Calculated properties

| Formula | Symmetry | Case | Theory | Result |
|---|---|---|---|---|
| tetragonal ordered Mg0.6Hg0.4Se(100) slab | I-4m2, tetragonal | 4.3 Å thick layer | DFT (r2SCAN) | ionisation energy 5.71 eV |
| tetragonal PtZn3(100) slab | I4/mmm, tetragonal | 9.3 Å thick layer | DFT (r2SCAN) | work function 4.50 eV |